DFT results

Crystal & Space group & Functional & Result \\
\hline
(130) Zr$_{3}$AlO surface & Cmcm & r²SCAN & F adsorption energy (r2SCAN) -2.913 eV \\
Sn$_{3}$SbAs$_{2}$ & P-3m1 & r²SCAN+rVV10 & magnetic moment per atom 0.0 Bohr magnetons per atom \\
Gd$_{2}$CF$_{2}$ & P-3m1 & HSE06 & calculated E$_{g}$ 1.9 eV \\
Sc3Ru2Zn & P4/mmm & revTPSS & formation enthalpy -0.5 eV/atom \\